Calculated properties

UIr2Ge2 (100) surface (P4/nmm, tetragonal), 8.3 Å slab / HSE06 (remark: not the ground state; doubtful: the result may have an error that comes from the set-up or the analysis) / largest local magnetic moment (spin contribution) 1.988 μ_B